First-principles data

Crystal	Symmetry	Theory	Hole eff. mass (directional harmonic avg.) [m₀]
MgZn2Se3	Imm2	GLLB-SC	0.381